Compound  Space group  Functional  Density [g/cm³]  Signed distance to the hull of all other phases (positive above) [meV per atom]  Cohesion energy [eV/atom]
KAlF<sub>4</sub>  P4/mbm  DFT (r2SCAN)  3.03  -11  4.97